Pd2LuSi2 [I4/mmm]; TASK (remark: not checked against measurements); ballistic-limit conductance per cross-sectional area, current crossing the (001) plane: 0.832 ×10¹⁵ S/m²; ballistic-limit conductance per cross-sectional area, current crossing the (100) plane: 0.581 ×10¹⁵ S/m²; ballistic-limit conductance per cross-sectional area, current crossing the (110) plane: 0.555 ×10¹⁵ S/m²; ballistic-limit conductance per cross-sectional area, current crossing the (101) plane: 0.632 ×10¹⁵ S/m²; ballistic-limit conductance per cross-sectional area, current crossing the (111) plane: 0.576 ×10¹⁵ S/m²; orientation-averaged ballistic conductance per unit area: 0.676 ×10¹⁵ S/m²